Simulation summary

Q: What does vdW-DF2 give for BuSH adsorbed on bare CoSi2(111), ending in a Si-Co-Si trilayer (coverage 0.91 per nm², intact)?
A: The shortest bond length between an S atom of the adsorbate and an Co atom of the surface is 2.41 Å.

Task: estimate the r2SCAN+rVV10 result for HexSH adsorbed on bare Co(0001) (coverage 0.68 per nm², intact) (remark: at best metastable, as a reacted form is lower in r2SCAN+rVV10).
Answer: shortest bond length between an S atom of the adsorbate and an Co atom of the surface 2.21 Å, maximum change in S–C bond length upon adsorption 0.018 Å and maximum change in S–H bond length upon adsorption 0.016 Å